DFT results

## orthorhombic PVO4 (space group Cmcm), Si_P center, 1/6 substitution
vdW-DF2 results
remark: not the ground state
total magnetic moment per cell: 11 μB
largest local spin magnetic moment μ_spin: 1.796 μB

## Sc2BiSbTe6 (space group Pm), freestanding sheet, 1 monolayer
HSEsol results
theoretical minimum direct energy gap: 1.567 eV

## ZnN6 (space group C2), Ge_N center (site 6 of 8), 1/48 substitution
r2SCAN+D3(BJ)-ATM results
remark: doubtful
theoretical max. energy gap near E_F: 1.319 eV

## MgTl2ZnF6 (space group P4/mmm), In_Tl center, with 12.5% indium
DD-PBE0 results
theoretical max. energy gap near E_F: 5.127 eV
theoretical gap between the highest occupied and lowest unoccupied levels: 5.127 eV

## GeSbSe (space group C2/m)
HSE06+D3 results
theoretical E_g: 0.64 eV

## RbMn4CrS8 (space group Cm)
DFT (PBEsol) results
atomic volume: 16.4 A^3/atom

## Mg3Rh2PdIn3 (space group P-62m)
DFT-LDA results
DOS within ~0.4 eV of E_F: 0.445 states/eV per atom

## ScIn3S6 (space group P21/m)
DFT (r2SCAN) results
ΔH_f: -1.07 eV atom⁻¹

## UAs (space group Fm-3m), neutral U vacancy, 32-atom cell, As-rich
DFT (r2SCAN) results
remark: doubtful: it includes the strain energy of another functional's geometry
ΔE_f: 0.13 eV

## SrCa5Zn4 (space group P4/mmm), (101)-oriented surface, film thickness 10.8 Å
DFT (PBEsol) results
remark: doubtful
DOS within ~0.2 eV of E_F: 0.910 states/eV per atom

## Co3PdNi2 (space group P4/mmm)
hybrid DFT (HSE06) results
magnetic moment: 1.27 μB per atom

## Mo5B2P (space group I4/mcm)
r2SCAN+SOC results
DOS within ~0.4 eV of E_F: 0.613 states/eV per atom

## GeBiTe3 (space group P-31m), freestanding sheet, 1 monolayer
rVV10 results
ionization potential: 5.42 eV

## Gd2AgZn (space group P4/mmm), (110)-oriented surface, film thickness 5.1 Å
HISS results
vacuum work function: 3.33 eV

## KAg2 (space group P63/mmc), Rb substituting for K, 1 in 12
r2SCAN+D3(BJ)-ATM+SOC results
DOS within ~0.4 eV of E_F: 0.291 states/eV per atom

## V5MnFe4 (space group P4/mmm), (110)-oriented surface, film thickness 6.0 Å
DFT (PBEsol) results
surface energy: 2.85 J m-2